When CdH$_2$SeBr$_2$ [Cmc2$_1$] is calculated with r2SCAN+rVV10, the electron mass (along c) is 0.31 m_e, the electron mass (along b) is 0.35 m_e and the electron mass (along a) is 0.39 m_e.
We ran DFT (r2SCAN) on Ni4FeS4 [I-42m] and found that its unscreened plasma energy of free electrons is 2.98 eV, its least unscreened plasma energy over polarisations is 2.87 eV, its lowest plasmon is 21.44 eV, its plasmonic quality −ε1/ε2 at 633 nm is 0.41, its sunlight absorbed by an opaque piece is 43 % and its daylight through a 10 nm film is 34 %.